{"compound": "Ag2Cr2RhS6", "space_group": "C2/m", "method": "DFT (r2SCAN)", "nearest neighbours (Cr–S) [Å]": 2.34, "nearest neighbours (Rh–S) [Å]": 2.35, "nearest neighbours (Ag–S) [Å]": 2.36}
{"compound": "Zr5GeBi2", "space_group": "Pbam", "method": "DFT (r2SCAN)", "plasma frequency [eV]": 1.88, "rms Fermi velocity [×10⁵ m/s]": 2.26, "resistivity times mean free path [×10⁻¹⁶ Ω m²]": 34.4, "lowest plasma frequency [eV]": 1.75, "highest plasma frequency [eV]": 1.95, "resistivity times mean free path along best axis [×10⁻¹⁶ Ω m²]": 32.5}
{"compound": "Y2Co15Cu2", "space_group": "R-3m", "method": "DFT (r2SCAN)", "energy of formation [eV per atom]": -0.05}
{"compound": "RbTlAl2Cl8", "space_group": "R-3", "method": "r2SCAN+rVV10", "mean Bader charge (Rb) [e]": 0.89, "mean Bader charge (Tl) [e]": 0.81, "mean Bader charge (Al) [e]": 2.46, "mean Bader charge (Cl) [e]": -0.83}